Task: estimate the DFT-r2SCAN result for an O atom (of a hydroxyl; neighbours In at 2.12 Å (which has 6 O), In at 2.14 Å (6 O); H at 0.980 Å; 0.98 Å from the defect) at interstitial H (charge +1; as a hydroxyl; nearest metals Ga at 2.5 Å, Ga at 2.5 Å, In at 2.7 Å, In at 2.7 Å and In at 3.0 Å) in a-InGaZnO4 (cooling rate 3 K/ps) (remark: such values missed their lab check; a learned potential made the glass).
Answer: quadrupole coupling C_Q of ¹⁷O -5.93 MHz and field-gradient asymmetry η 0.83